{"formula": "tetragonal ScIr2NiB (scandium iridium nickel boride)", "sg": "P4/mmm, No. 123", "case": "neutral B-on-Ni antisite, 30-atom cell", "xc": "DFT (r2SCAN)", "mean outward relaxation of the nearest neighbours around the defect [Å]": -0.993, "largest atomic shift in the host crystal [Å]": 1.010}
{"formula": "tetragonal MgRh4Ge6 (magnesium rhodium germanide)", "sg": "I-42m, No. 121", "case": "neutral interstitial N atom, 33-atom cell, from the pure elements", "xc": "DFT (PBEsol)", "E_f [eV]": 1.5}